{"formula": "NbWGeSi3", "sg": "Pm", "case": "neutral Nb vacancy (next to 2 Ge and 8 Si), 24-atom simulation cell", "xc": "PBEsol", "mean outward NN displacement Δr around the defect [Å]": -0.062, "maximum change in position of a host atom [Å]": 0.147}
{"formula": "AlP", "sg": "I-4m2", "case": "Ge substitutional on P, doped at 1 in 27, biaxially strained by -0.8% in the (001) plane", "xc": "PBEsol", "remark": "doubtful", "net spin magnetisation per cell [μ_B]": 0.498, "largest on-site spin moment [μ_B]": 0.099}
{"formula": "In3Ga2P3As2", "sg": "R3m", "case": "(11-20) face, 4.1 Å thick", "xc": "LDA", "remark": "doubtful: it includes the strain energy of another functional's geometry", "E_surf [J/m²]": 0.6}
{"formula": "Sc5Al2N7", "sg": "C2/m", "xc": "MACE-MPA-0 (machine-learned potential)", "G_H [GPa]": 145.1, "VRH-averaged elastic modulus E [GPa]": 356.4, "VRH Poisson's ratio": 0.228}
{"formula": "delta-Pd2Al3", "case": "(0001) face, 10.4 Å thick", "xc": "PBE", "density of electronic states g(E) within roughly 0.2 eV on either side of the Fermi level [states/eV per atom]": 0.231}
{"formula": "ScGaAlN3", "sg": "P3m1", "case": "neutral Ga on the Al site, 24-atom simulation cell, with respect to the elemental phases", "xc": "r²SCAN+rVV10", "remark": "doubtful: it includes the strain energy of another functional's geometry", "formation enthalpy [eV]": 2.3}
{"formula": "TiSn4S10", "case": "sheet", "xc": "PBEsol", "unit-cell parameter a [Å]": 3.592, "b-axis lattice constant [Å]": 31.32, "z_max − z_min of the atomic positions [Å]": 3.010}
{"formula": "NaGeNO", "sg": "Pca2_1", "case": "(100) face, 5.6 Å thick", "xc": "PBEsol", "ionization potential (IP) [eV]": 5.6}